GGA-PBEsol predicts that Ga3AlAs4 (space group P3m1) has an effective mass of electrons of 0.05 mₑ. GGA-PBEsol predicts that In2NBr (space group R3m) (pressure: 4 GPa) has an effective mass of electrons of 0.26 mₑ.